Computed values

rutile-type VF2 / r²SCAN / ρ: 3.98 g/cm3 / energy relative to competing phases: -114 meV atom⁻¹ / atomisation energy per atom: 5.19 eV atom⁻¹ [experimental value: density = 3960 kg/m³ (tetragonal)]
RbIn [R-3m] / r2SCAN+rVV10 / ρ: 3.18 g/cm3 / energy relative to competing phases: 59 meV atom⁻¹ / atomisation energy per atom: 1.90 eV atom⁻¹ / N(EF): 0.53 per eV per atom
K2AuBi [Cmcm] / r2SCAN+rVV10 / ρ: 5.87 g/cm3 / energy relative to competing phases: -23 meV atom⁻¹ / atomisation energy per atom: 2.54 eV atom⁻¹
hexagonal Ti3V3Si2B [P-62m] / r²SCAN / ρ: 4.98 g/cm3 / energy relative to competing phases: 40 meV atom⁻¹ / atomisation energy per atom: 5.50 eV atom⁻¹ / N(EF): 0.62 per eV per atom